the reaction Ru(EtCp)2(g) + 5 H2(g) → Ru(s) + 7 C2H4(g) was studied in rev-vdW-DF2 (remark: this method missed its lab check, putting depositions too far uphill), where its electronic energy change of the reaction, ΔE equals 2.36 eV, its thermodynamic driving force as ΔG of reaction at 200 °C, each gas at 1 bar equals 1.04 eV, its thermodynamic driving force as ΔG of reaction at 300 °C, each gas at 1 bar equals 0.67 eV and its thermodynamic driving force as ΔG of reaction at 400 °C, each gas at 1 bar equals 0.32 eV.
Within r2SCAN, Sn on Si's site next to interstitial O in α-quartz SiO2 in P3221 (charge +2, C1 symmetry, local vibrational mode: the only one, mainly a stretch of O-O) (remark: its lab check passed, but had no case like this) is found to have a harmonic frequency of 1465 cm⁻¹, an ω_harm (¹⁶O→¹⁸O at defect O) of 1424 cm⁻¹ and a harmonic vibrational frequency with one ¹⁶O atom 1.23 Å from the defect's O replaced by ¹⁸O of 1425 cm⁻¹.
The etch step *CuCl + *Cl → CuCl2(g) (the Cu is an adatom, and takes Cl from the terrace) on Cu(111) with 1.1 Cl per nm² on its terrace (0.88 nm² cell) was studied in rev-vdW-DF2//r2SCAN+rVV10 (remark: not checked against measurements; its electronic state is in doubt; the open-shell product is less sure), where its energy change of reaction through to fully separated products equals 2.75 eV and its ΔE_des of the gaseous product equals 2.92 eV.
Within ωB97M-V//ωB97X-D3(BJ), the gas-phase electron–H₃PO₃ collision process yielding the PO(OH)₂⁺ fragment ion, a neutral H atom and 2 free electrons (parent molecule: phosphonic acid) (remark: not checked against measurements) is found to have a minimum energy thermochemically required for the reaction at 0 K of 11.94 eV.
Within r2SCAN+rVV10, an unsupported (112̄0) slab of corundum-type α-Al₂O₃ (space group R3̄c) containing 6 cation layers (indexed in a 4.8 × 4.8 × 13.0 Å basis, double-sided HF adsorption, 4 per side per 36 Å² cell) (remark: not checked against measurements) is found to have an in-plane surface stress τ in the direction of the 5.12 Å cell vector (positive in tension) of -1.88 N/m, a surface stress perpendicular to the 5.12 Å cell edge (tensile positive) of -0.49 N/m and an unsigned shear surface stress along the cell's 5.12 Å side of 0.23 N/m.
Within r2SCAN ΔSCF on r2SCAN+rVV10 geometries, an N atom (bonded to C and N, and to Mo of the surface) of intact adsorbed 1,2,4-triazole on Mo(110) slab with a p(2×1) array of O adatoms in threefold-coordinated hollows (½ monolayer) (adsorbed at a surface density of 0.89 × 10¹⁴ per cm²) (remark: not checked against measurements) is found to have a core-level N 1s binding-energy shift (relative to N bonded to C and N in gaseous triazole, after adding the adsorbate-free surface's work function) of -0.40 eV, an initial-state part of the N 1s shift (relative to N bonded to C and N in gaseous triazole, after adding the adsorbate-free surface's work function) of 2.45 eV and a final-state (screening) part of the N 1s shift (relative to N bonded to C and N in gaseous triazole, after adding the adsorbate-free surface's work function) of -2.85 eV.
The V_{Ga}–Hᵢ center in monoclinic indium gallium zinc oxide (InGaZnO₄) in P2/m (Ga and Zn ordered in rows, charge -1, spin 1/2, about C1 symmetry, nucleus: O with 1 Ga at 1.89 Å and 1 Zn at 2.00 Å, with the most spin) was studied in HSE06 (remark: this charge is never the stable one), where its isotropic part of the ¹⁷O hyperfine tensor equals -45.5 MHz, its ¹⁷O anisotropic HFCC A_aniso (A∥ = A_iso + 2A_aniso) equals -121 MHz, its CQ(¹⁷O) equals -13.1 MHz, its asymmetry parameter of the electric-field-gradient (EFG) tensor equals 0.43, its Voronoi spin population of the atom equals 0.797 electrons and its site-projected net spin of s character (PAW sphere) equals 0.012 electrons.
Within harmonic transition-state theory on r2SCAN+rVV10//rev-vdW-DF2, the reaction CHOH* → HCO* + H* on Al/Co-terminated CoAl(110) (remark: the same calculation in rev-vdW-DF2 missed its lab check on barriers; the slab's lower magnetic state isn't used) is found to have a 200 °C forward rate constant, log10(k/s⁻¹) of 8.3, a 300 °C forward rate constant, log10(k/s⁻¹) of 9.3, a 400 °C forward rate constant, log10(k/s⁻¹) of 10.0 and a base-10 logarithm of the per-site reverse rate constant in s⁻¹ at 300 °C and unit coverages of -3.4.
the gas-phase ion-pair formation e⁻ + TaCl5(AsH3) → TaCl4(AsH3)⁺ + Cl⁻ + e⁻ was studied in B2GP-PLYP-D3(BJ)//ωB97X-D3(BJ) (remark: not checked against measurements), where its minimum energy thermochemically required for the reaction at 0 K equals 6.97 eV.
Within r2SCAN+rVV10, the etch step (*Ge)(*GeH)2GeH + HBr(g) → (*Ge)(*GeH)GeHBr + *GeH2 (HBr breaking the Ge-Ge chain bond) on H-covered Ge(110) with one adatom bound to each topmost Ge (1.36 nm² supercell) is found to have a length of the new germanium–bromine bond in the reaction product of 2.35 Å and a length of the new germanium–hydrogen bond in the reaction product of 1.52 Å.
the dissociation of adsorbed SiCl₃CH₃ into adsorbed CH₃ and SiCl₃ on Si-terminated C49 TiSi₂(021) (lattice parameters a < c < b) was studied in rev-vdW-DF2 (remark: not checked against measurements), where its reaction energy E_rxn, non-interacting separate adsorbates equals -0.70 eV.
V_{Si} in β-trisilicon tetranitride in P6₃/m (charge -3, spin 1/2, about Cs symmetry, nucleus: N with 3 Si at 1.73 Å, 2.81 Å from the atom with the most spin) was studied in HSE06, where its ¹⁴N principal hyperfine coupling constant (smallest in magnitude) equals 0.50 MHz, its nitrogen-14 hyperfine interaction tensor eigenvalue with the middle absolute value equals 0.57 MHz, its principal ¹⁴N hyperfine coupling constant of largest magnitude equals 3.26 MHz and its core spin-polarisation contribution to the ¹⁴N Fermi contact term equals -0.71 MHz.
Within transition-state theory on r2SCAN+rVV10, the reaction O-H* + hexyne → O-(hexyne·H)* (hexyne = 3-hexyne) on amorphous TiO2 with 4.1 OH per nm² (1.46 nm² cell, gas at 10 Pa) (remark: this method missed its lab check on sticking probabilities; one patch of a glass that a learned potential made; the product can fall back, so it assumes a further step that takes 1 s; the saddle may be that of another motion) is found to have a log10(net TOF / s⁻¹) at 150 °C, without competing reactions of -2.8, a log10(net TOF / s⁻¹) at 250 °C, without competing reactions of -3.9, a log10(net TOF / s⁻¹) at 350 °C, without competing reactions of -5.7 and a log10(net TOF / s⁻¹) at 450 °C, without competing reactions of -7.0.
the gas-phase dissociation isoprene → CH3C(CH2)CCH2 + H (parent molecule: 2-methyl-1,3-butadiene) was studied in ωB97M-V//ωB97X-D3(BJ) (remark: not checked against measurements), where its 0 K bond dissociation energy equals 4.23 eV.
P on C's site next to a vacancy of C in 4H-SiC in P63mc (4H polytype, charge +2, spin 1/2, on the quasi-cubic site of C and the quasi-cubic site of C, about C1 symmetry, nucleus: C with 4 Si at 1.87 to 1.90 Å, 4.96 Å from the atom with the most spin, mean of 2 alike) was studied in DD-PBE0 on HSE06 geometries, where its isotropic ¹³C hyperfine coupling constant equals 22.9 MHz, its anisotropic ¹³C HFC A_aniso (A∥ = A_iso + 2A_aniso) equals 3.35 MHz and its Voronoi spin population of the atom equals 0.033 electrons.
Within ωB97M-V//ωB97X-D3(BJ), gaseous GaMe2(NHMe) (name: dimethyl(methylamido)gallium) (remark: the ion is at best metastable) is found to have a r.m.s. radius of the attached electron's orbital in the geometry-optimised anion of 2.5 Å.
Within r2SCAN+rVV10, H adatom on clean W(110) (adsorbate surface density 0.88 × 10¹⁸ m⁻²) is found to have a sum of the net atomic Bader charges over the adsorbate of -0.50 e, an adsorption-induced work function change of -0.03 eV and a modulus of the adsorbate's Hirshfeld-projected spin magnetic moment of 0.00 μB.
The reaction H2O(g) → OH* + H* (dissociative adsorption) at the two atoms of one dimer (bare Si and bare Si) on otherwise passivated Si(001)-(2×1):Cl surface (2.36 nm² surface cell) was studied in r2SCAN+rVV10, where its saddle-point distance R(O···Si) of the bond formed in the reaction equals 1.79 Å, its saddle-point distance R(H···Si) of the bond formed in the reaction equals 1.89 Å, its saddle-point distance R(O···H) of the bond broken in the reaction equals 1.24 Å and its lower bound on the imaginary barrier frequency ω‡ equals 1298 cm⁻¹.
The V_{Al}–Hᵢ center in aluminium nitride (AlN) (energetically preferred configuration in each charge state) was studied in r2SCAN (remark: not checked against measurements), where its min eig(Pij), elastic dipole tensor, q = -1, EF − E_VBM = 0 (positive for expansion) equals -4.6 eV, its intermediate principal component of the defect elastic dipole in charge state -1, Fermi energy at the valence-band maximum, positive for a defect that expands the host equals 8.0 eV and its largest principal value of the elastic dipole tensor in charge state -1 with the Fermi level at the VBM (positive for lattice expansion) equals 9.7 eV.
gaseous HBr was studied in PBE0-D3(BJ), where its Br-H bond length equals 1.42 Å.
Within vdW-DF2, HfCp2Cl2 adsorbed on TiN(111), with a full layer of O in the places of the next N, and H on one O in three (not dissociated, surface concentration 1.08E14 cm-2) (remark: not checked against measurements; an idealized termination) is found to have an adsorption energy, negative when adsorption is favourable of -0.92 eV.
V_O in a-In-Zn-O (In:Zn = 1:1) (sample #4, 162 atoms) was studied in r2SCAN + transition-state theory (remark: a learned potential made the glass; not checked against measurements), where its activation energy for defect diffusion (charge +2, 100–400 °C) equals 1.30 eV and its log10 of the Arrhenius prefactor of the diffusivity in cm²/s for charge +2 between 100 and 400 °C equals -1.4.
gaseous AsH2(NEtMe) (name: (ethylmethylamino)arsine) was studied in ωB97M-V//ωB97X-D3(BJ) (remark: not checked against measurements; the ion is at best metastable), where its AIE equals 7.65 eV, its adiabatic electron affinity Eea equals -0.69 eV and its negative-ion vertical detachment energy equals 0.84 eV.
Pca2₁ ZrO₂ with 6.25% La on cation sites, compensated by vacancies on 1.56% of O sites (σ = 0, one Zr₃₀La₂O₆₃ SQS supercell, coherent polarization reversal with polar/spacer layer exchange) was studied in r2SCAN+rVV10, where its mean displacement of the anion sublattice relative to the cation sublattice equals 0.505 Å and its path-averaged Z* per anion equals -1.96 e.
Within one-shot HSE06 on r2SCAN+rVV10 orbitals and geometries, a free-standing (101) film of 6 cation layers cut from polar orthorhombic (Pca21) HfO2 (polar axis c, with 1 × (OH⁻ added on the positive face and H⁺ added on the negative face) per 36 Å² cell) (remark: this method missed its lab check; sensitive to the arrangement of H; the k-mesh can miss a band edge) is found to have a bulk-based ionization potential (IP) of the positive polar face of 7.13 eV and a bulk-referenced IP on the negative side of the polarization of 7.01 eV.
Within RPBE on r2SCAN geometries, the midpoint of the slip by 1/6[11-2] on (111) in a random fcc Cu0.917Au0.083 alloy (without segregation) (remark: not checked against measurements) is found to have a γ-surface energy of 136 mJ/m².
Within r2SCAN, an O atom (bonded to 3 Ga; 3.86 Å from the defect) at interstitial H (charge +1; as a hydroxyl; nearest metals Ga at 2.3 Å, Zn at 2.7 Å, In at 2.7 Å, Ga at 2.9 Å and In at 2.9 Å) in amorphous In-Ga-Zn oxide (In:Ga:Zn = 1:3:2) (remark: not checked against measurements; a learned potential made the glass; without the cell's charged background, about 0.2 eV higher per unit of positive charge; with the core hole its sign may differ) is found to have an initial-state contribution to the O 1s binding energy shift from the average over O atoms in the defect-free film of 0.76 eV and a change in the atom's initial-state O 1s binding energy on introducing the defect of 0.25 eV.
the protolytic elimination of HCl from RhCl(PF₃)₂ + HI to form RhI(PF₃)₂ in the gas phase was studied in PW6B95-D3(BJ)//ωB97X-D3(BJ) (remark: the same calculation in ωB97M-V missed its lab check on transition metals' reaction enthalpies), where its ΔrH(298 K) equals -36.6 kJ mol⁻¹.
Zn on Al's site in AlSb in F-43m (charge -1) was studied in r2SCAN, where its radial distance R of the 4 nearest Sb atoms from Zn equals 2.64 Å and its Zn–Sb stretching force constant for the 4 nearest Sb neighbors equals 3.9 eV/Å².
Within r2SCAN-D4/SMD//B3LYP-D4 with 12 explicit outer waters, the aqueous equilibrium [MoO2Cl(OH)(H2O)2] ⇌ [MoO3Cl]⁻ + 2 H2O + H⁺ (remark: the same calculation in ωB97M-V/SMD missed its lab check; the method's mean absolute error on like measurements is 2.6 log units) is found to have a pK_a at 25 °C of 4.0.
a single He atom on free-standing nanoporous graphene (one hexagon of six C atoms removed, 6 pore-edge atoms substituted by O) was studied in transition-state theory on HSE06-D3(BJ) on r2SCAN+rVV10 geometries (remark: not checked against measurements; rough, by a factor of ten or more; no tunnelling), where its common logarithm of the passage rate in s⁻¹ through one opening from gas at 1 bar and 25 °C equals 7.7 and its common logarithm of the passage rate in s⁻¹ through one opening from gas at 1 bar and 400 °C equals 7.9.
A vacancy of O next to interstitial H in Si2N2O in Cmc21 (charge -2, spin 1/2, about C1 symmetry, nucleus: N with 3 Si at 1.70 to 1.83 Å, 3.46 Å from the atom with the most spin) was studied in HSE06, where its isotropic ¹⁴N hfcc equals 41.3 MHz, its dipolar hyperfine coupling T of ¹⁴N (A∥ = A_iso + 2T) equals 1.77 MHz, its ¹⁴N NQCC equals -2.13 MHz, its asymmetry parameter of the electric-field-gradient (EFG) tensor equals 0.23, its Voronoi spin population of the atom equals 0.055 electrons and its site-projected net spin of s character (PAW sphere) equals 0.013 electrons.